First-principles data

decomposition of surface-bound NHN to surface-bound NH and nitrogen adatom on Ru(10-11)
functional: harmonic transition-state theory on r2SCAN+rVV10//rev-vdW-DF2
remark: the same calculation in rev-vdW-DF2 missed its lab check on barriers
log10 of the forward rate constant in s⁻¹ (200 °C): 8.0
log10 of the forward rate constant in s⁻¹ (300 °C): 8.9
log10 of the forward rate constant in s⁻¹ (400 °C): 9.6
log10 of the backward rate constant in s⁻¹ (300 °C, per site at unit coverages): -8.0

HZO [Pc], W substituting for Hf, net spin moment: 1 μB for charge -3, 0 μB for charge -4
functional: DD-r2SCAN
remark: such values missed their lab check
vertical photoionization energy (electron release from charge -4): 1.70 eV

polar dissociation of an isolated MoCl(CO)3 molecule to MoCl(CO)2⁻ and CO⁺ by electron impact
functional: CCSD(T)//ωB97X-D3(BJ)
remark: not checked against measurements
thermochemical threshold energy at 0 K: 13.27 eV

bare wurtzite ZnO(10-10), surface O atom (bonded to 3 Zn, and to Si of the adsorbate; 0.2 Å above the adsorbate-free surface's top heavy atom) beside the adsorbed product of the step SiMe3(NMe2) → SiMe3* + NMe2*, coverage 0.75 per nm²
functional: r2SCAN on r2SCAN+rVV10 geometries
remark: the product may have lower forms
Bader charge of O (ground state): -1.48 e
Bader charge of O (with the core hole, counting its charge): -0.91 e

Ge dangling-bond defect of the Ge_2O≡Ge type near the interface of GeO2 on Ge(001), 0.9 Å into the Ge from interface 1, total charge +1, reaction: Ge-H + H in a bond of the channel → bare Ge + H2
functional: HISS + transition-state theory with a kT/h prefactor
remark: one path at one site in one model; more than one step, with one saddle converged; not checked against measurements
log10 of the zero-point-corrected forward rate per second (at 125 °C): -4.0
log10 of the zero-point-corrected forward rate per second (at 400 °C): 3.1
log10 of the zero-point-corrected reverse rate per second (at 125 °C): -2.7
log10 of the zero-point-corrected reverse rate per second (at 400 °C): 3.9

NH adlayer on the Al-terminated NiAl(100) surface, in-plane cell area 1.0 nm²
functional: rev-vdW-DF2
remark: the surface itself rearranges; lies above a mixture of thinner and denser layers in rev-vdW-DF2
work function (4.0 per nm²): 3.15 eV
mean Bader charge per adsorbate (4.0 per nm²): -1.67 e

hexagonal gallium nitride, N vacancy paired with a H interstitial defect, charge +1, spin 1/2, about Cs symmetry, nucleus: N with 4 Ga at 1.90 to 1.96 Å, 3.89 Å from the atom with the most spin, mean of 2 alike
functional: r2SCAN on HSE06 geometries
remark: this charge is never the stable one
quadrupole coupling eQVzz/h of ¹⁴N: 0.23 MHz
net spin on the atom (in its Voronoi cell): 0.007 electrons

amorphous In-Zn mixed oxide with a molar In-to-Zn ratio of 1:1, In atom (with a share of the trapped electrons; neighbours O at 2.06, 2.15 and 2.17 Å; nearest metal In at 2.78 Å; 2.25 Å from the defect) at interstitial H (charge -1; as a hydroxyl; nearest metals In at 2.3 Å, In at 2.7 Å, Zn at 2.8 Å, In at 2.8 Å and Zn at 3.0 Å)
functional: DFT (r2SCAN)
remark: a learned potential made the glass; it may ionize in a larger cell; metals trap two of the electrons, and in HSE06 such forms are almost never as stable as charge +1; includes a lasting rearrangement of the glass
gain of s electrons in the atom's sphere (relative to the same atom without the defect): 0.23

bare RuAl(110), Cl atom (bonded to Al and 2 Ru of the surface; one of 3 alike) of reacted Si2Cl6 (split into Cl3Si2 (on Ru) and 3 × Cl (on Al and Ru)), coverage 1.00 per nm²
functional: r2SCAN+rVV10
remark: other products may be lower
bond length Cl-Al (to the surface): 2.34 Å
shortest bond length Cl-Ru (to the surface): 2.45 Å
longest bond length Cl-Ru (to the surface): 2.48 Å
height above the adsorbate-free surface's top heavy atom: 1.9 Å

Li3Pd [Fm-3m], r2SCAN structure
functional: DFT (PBEsol)
mean Fermi velocity: 8.34 ×10⁵ m/s

one Na atom on a free-standing trigonal-prismatic (1H) MoS2 monolayer lacking one S atom in the upper face and the S atom directly beneath it
functional: r2SCAN+rVV10
remark: this method missed its lab check
binding energy (at its deepest site, against the free atom, positive if bound): 2.47 eV
energy relative to the free atom (at the transition state for passing through): 3.90 eV
energy relative to bulk Na (at its deepest site): -1.33 eV
energy relative to bulk Na (at the transition state for passing through): 5.03 eV
energy relative to an adatom on the pristine sheet (at its deepest site): -0.97 eV
energy relative to an adatom on the pristine sheet (at the transition state for passing through): 5.40 eV

amorphous In-Ga oxide (In:Ga = 1:2), O atom (neighbours Ga at 1.82 Å (which has 4 O), Ga at 1.83 Å (4 O), In at 2.20 Å (4 O); 3.16 Å from the defect) at an O vacancy (charge +1; the missing O was bonded to 1 In and 2 Ga; nearest metals In at 2.1 Å, Ga at 2.3 Å, Ga at 2.4 Å, In at 3.1 Å and Ga at 3.5 Å)
functional: HSE06 on r2SCAN geometries
remark: not checked against measurements; a learned potential made the glass; this form is never the stable one in HSE06
isotropic ¹⁷O hyperfine coupling: -71.9 MHz
principal ¹⁷O hyperfine value (smallest in size): -62.7 MHz
principal ¹⁷O hyperfine value (middle in size): -62.7 MHz
principal ¹⁷O hyperfine value (largest in size): -90.2 MHz

single Mg atom on freestanding pristine hexagonal bilayer SiO2, adsorption site, 84-atom periodic sheet
functional: r2SCAN+rVV10
highest filled level relative to the vacuum (on the atom's side): -4.77 eV
lowest empty level relative to the vacuum (on the atom's side): -2.38 eV

amorphous InGaZnO4 of low density (5.53 g/cm³), Ga atom (bonded to 4 O; 3.04 Å from the defect) at an O vacancy holding one H (charge -1; as H on metal; the missing O was bonded to 2 In, 1 Ga and 1 Zn; nearest metals Zn at 1.6 Å, In at 2.0 Å, In at 2.7 Å, Ga at 3.3 Å and Zn at 3.4 Å)
functional: LAK on r2SCAN geometries
remark: such values missed their lab check; a learned potential made the glass; metals trap two of the electrons, and in HSE06 such forms are almost never as stable as charge +1; includes a lasting rearrangement of the glass
quadrupole coupling C_Q of ⁷¹Ga: -20.8 MHz

β-phase Si3N4 (0001) surface with areal densities of 6.0 NH2/nm² and 6.0 NH/nm², band of the symmetric N-H stretch of hydrogen-bonded NH2 bonded to Si (the higher in wavenumber of 2 such; 2 modes per cell) at the reacting site after the step N-MoF5* + N2H4 → N-MoF4(NHNH2)* + HF (earlier: MoF6 binds at N-H and loses F as HF; one surface proton had also moved), in-plane cell area of 1.5 nm²
functional: DFT (PBEsol)
remark: not checked against measurements; the product may have lower forms
infrared intensity (per cell, field normal to the surface): 16 km/mol

gas-phase ion-pair formation e⁻ + TeH(NMe2) → Te(NMe2)⁺ + H⁻ + e⁻
functional: B2GP-PLYP-D3(BJ)//ωB97X-D3(BJ)
remark: not checked against measurements
thermochemical threshold energy at 0 K: 9.31 eV

amorphous In-Ga-Zn oxide (In:Ga:Zn = 1:3:6), Zn atom (neighbours O at 1.89, 1.90 and 1.98 Å; nearest metal Ga at 2.71 Å; 2.4 Å from the defect) at an O vacancy (charge +2; the missing O was bonded to 1 Ga and 3 Zn; nearest metals Zn at 1.9 Å, Zn at 2.4 Å, Ga at 2.8 Å, Zn at 3.0 Å and Zn at 3.1 Å)
functional: DFT (r2SCAN)
remark: such values missed their lab check; a learned potential made the glass
quadrupole coupling C_Q of ⁶⁷Zn: 47.4 MHz
field-gradient asymmetry η: 0.44

otherwise hydrogen-covered germanium (110) surface, reaction Si2H6(g) → Si2H5* + H* (dissociative adsorption) at two bonded surface atoms (bare Ge and bare Ge), A = 1.36 nm² per surface cell
functional: transition-state theory on HSE06-D3(BJ)//r2SCAN+rVV10 with a ωB97M-V cluster correction
remark: r2SCAN+rVV10 missed its lab check on barriers
log10 of the rate of crossing the barrier in s⁻¹ (from the gas at 1 Torr, per free site, 300 °C): -1.7
log10 of the rate of crossing the barrier in s⁻¹ (from the gas at 1 Torr, per free site, 400 °C): -1.2
log10 of the rate of crossing the barrier in s⁻¹ (from the gas at 1 Torr, per free site, 500 °C): -0.8
log10 of the rate constant of crossing the barrier in s⁻¹ (from the adsorbed state, 300 °C): 4.5
log10 of the rate constant of crossing the barrier in s⁻¹ (from the adsorbed state, 400 °C): 5.6
log10 of the rate constant of crossing the barrier in s⁻¹ (from the adsorbed state, 500 °C): 6.4

the gas-phase ligand exchange Zn(C2H5)2 + AlH3 → ZnH(C2H5) + AlH2(C2H5)
functional: ωB97X-D3(BJ)
Zn-H distance (new bond in the first product): 1.54 Å
Zn-H Mayer bond order (new bond in the first product): 0.94
Hirshfeld charge on the Zn in the first product: 0.41 e
Al-C distance (new bond in the second product): 1.95 Å
Al-C Mayer bond order (new bond in the second product): 1.03
Hirshfeld charge on the Al in the second product: 0.51 e

Ir [Fm-3m], (111) surface
functional: rev-vdW-DF2
remark: not checked against measurements
surface energy: 2.63 J/m2

B at the Σ13 symmetric tilt grain boundary of bcc Mo with boundary plane (510) and tilt axis [001], solute concentration at the boundary of 1 atom/0.76 nm²
functional: DFT (r2SCAN)
remark: this method missed its lab check
segregation energy from an interstitial site in bulk Mo (negative if bound) (most stable site): -3.96 eV

Cl transfer from ScCp2Cl* to AlI3* to form ScCp2* and AlClI3* on Al/Sc-terminated Al3Sc(111)
functional: rev-vdW-DF2
remark: this method missed its lab check; further bonds break past the saddle
activation barrier from the separately adsorbed reactants: 0.78 eV

C11b molybdenum disilicide, Zn substituting for Mo
functional: DFT (PBEsol)
remark: not checked against measurements
change in formation energy at a hydrostatic volume change of -1.5%: 65 meV
change in formation energy at a hydrostatic volume change of +1.5%: -71 meV
change in formation energy at -2% biaxial strain in the (001) plane: 209 meV
change in formation energy at +2% biaxial strain in the (001) plane: -327 meV
change in formation energy at -1% strain under uniaxial stress along [100]: 38 meV
change in formation energy at +1% strain under uniaxial stress along [100]: -61 meV

gaseous SiFClI2⁻, doublet, anion of: chlorofluorodiiodosilane
functional: ωB97X-D3(BJ)
zero-point energy: 0.154 eV
lowest harmonic wavenumber: 56 cm-1
highest harmonic wavenumber: 821 cm-1